First-principles data

1. AsCoPd (F-43m): PBEsol mean atomic volume 14.5 A^3/atom